We ran LC-ωPBE-D3(BJ)/SMD//B3LYP-D4 on aqueous-phase HF₂⁻ attack cleaving the Zr–N linkage of the ZrF₃-NHZr(OH)₃ cluster representing an oxidized zirconium nitride surface (3 additional explicit water molecules, 1 M etchant, pathway in which the metal first binds the incoming group) (remark: this method missed its lab check; includes the metal's uptake of water; the metal may hold too few waters; forms with a further bridge, which can be much lower, were left out) and found that its G(reactant complex) − G(separated reactants) at 25 °C is -142.6 kJ/mol, its Gibbs free energy of the first transition state (Zr-F bond formation) relative to the separated reactants at 25 °C is -126.7 kJ/mol, its relative free energy ΔG of IM1 at 25 °C (bond still intact, new ligand other than water at the metal centre, separated reactants taken as zero) is -204.6 kJ/mol, its Gibbs free energy of TS2 (Zr–F bond formation) relative to the separated reactants at 25 °C is -160.1 kJ/mol, its Gibbs free energy of the second intermediate (bond intact, new non-water ligand on the metal) relative to the separated reactants at 25 °C is -239.7 kJ/mol and its free energy at 25 °C of the third activated complex (cleavage of the Zr-N bond) with the separated reactants taken as zero is -155.5 kJ/mol. We ran HSE06 on r2SCAN geometries on an O atom (bonded to 2 In, 1 Ga and 1 Zn; 3.56 Å from the defect) at an O vacancy (charge +2; the missing O was bonded to 3 In and 1 Ga; nearest metals In at 1.7 Å, Ga at 2.5 Å, In at 2.5 Å, In at 2.6 Å and Zn at 3.0 Å) in underdense amorphous InGaZnO₄ of density 5.53 g/cm³ (remark: such values missed their lab check; a learned potential made the glass; includes a lasting rearrangement of the glass) and found that its C_Q(¹⁷O) is 1.95 MHz.